Calculated properties

solid Er2(C2H12B2N)6 (C2H12B2N has SMILES [BH3-][N+]([BH3-])(C)C), molecular crystal, space group Pna21, 4 formula units per primitive cell, an ordered model of a disordered crystal by rev-vdW-DF2 => mass per unit volume 1.417 g/cm^3, shortest of the three unit-cell edge lengths 9.244 Å, second-longest unit-cell edge 13.834 Å, length of the longest crystallographic axis 28.040 Å
amorphous SiO2 surface with 4.1 OH groups per nm², band of the O-H stretch of hydrogen-bonded OH bonded to Si (the lower in wavenumber of 2 such; one mode per cell) at the reacting site before the step O-H* + SiMe3(NC4H8) → O-SiMe2(NC4H8)* + CH4, cell covering 1.5 square nanometres by PBEsol (remark: not checked against measurements; one small patch, and a learned potential made the glass) => IIR per cell (E ⊥ surface) 21 km/mol
B/Cu(100), B areal density 1.7 nm⁻², minimum-energy site by rev-vdW-DF2 => largest atomic displacement in the host lattice 0.14 Å, lattice distortion energy of the host 0.17 eV
gaseous Ge(NH2)(dmamp), name: amido(1-dimethylamino-2-methyl-2-propoxo)germanium by binary-encounter-Bethe (BEB) theory on Hartree-Fock orbitals with an ωB97M-V threshold (remark: not checked against measurements) => peak position of the electron-impact ionization cross section 76 eV